Simulation summary

At the HSE06 on r2SCAN+rVV10 geometries level, an antiparallel bilayer of MoSe2 on WSe2 in AbA CbC stacking (sites lettered from the bottom, anions in capitals, strained to a common lattice, in an applied vertical field D/ε0, positive upward, atoms held fixed) (remark: not checked against measurements) shows a calculated band gap at -2 V/nm of 1.464 eV, a calculated band gap at 0 V/nm of 1.697 eV and a calculated band gap at 2 V/nm of 1.862 eV.